Computed values

La2PdGa (P4/mmm, No. 123) by PET-OMat-S (machine-learned potential) -> B0 58 GPa
Hf2ZnGa5 (Cmmm, No. 65) by MS1 -> mean atomic volume 17 A^3/atom
CaScLi2Ga2 (P-3m1), on the lattice of CaScCu2Ga2 by r²SCAN -> lowest Γ-point phonon frequency excluding acoustic modes (imaginary reported as negative) 118.5 1/cm
Li2PbF6 (lithium hexafluoroplumbate) (P-31m, No. 162) by RS-DDH -> calculated band-gap energy 7.3 eV